Calculated properties

monoclinic hafnia, W incorporated on the Hf sublattice complexed with Sr incorporated on the Hf sublattice, charge -2, spin 1, about C1 symmetry, nucleus: W with 7 O at 1.95 to 2.24 Å, part of the defect and with the most spin
functional: hybrid DFT (HSE06)
remark: transition-metal guests' couplings missed their lab check; much of the isotropic part may be the PAW potential's error; the PAW potential made test molecules' isotropic parts too large; the orbital term is left out, and may be large; the isotropic part lacks core polarization; in a test radical the isotropic part was over 25% off the all-electron value
¹⁸³W hyperfine tensor principal value of smallest magnitude: -158 MHz
intermediate-magnitude principal value of A(¹⁸³W): -179 MHz
tungsten-183 hyperfine interaction tensor eigenvalue of greatest magnitude: -198 MHz